- methylated amorphous SiO₂ with 2.8 Si-CH₃/nm² and 1.4 OH/nm² (model of SiOCH), reaction Ru(cymene)(chd) → Ru(cymene)* + chd (Ru(cymene)(chd) = (1,3-cyclohexadiene)(p-cymene)ruthenium), 1.45 nm² surface unit cell: r2SCAN+rVV10 (remark: one patch of a glass that a learned potential made; the slab may have a lower form) Bader partial charge on the reacting O atom in the transition-state structure -1.46 e, Bader partial charge on the reacting Ru atom in the transition-state structure 0.57 e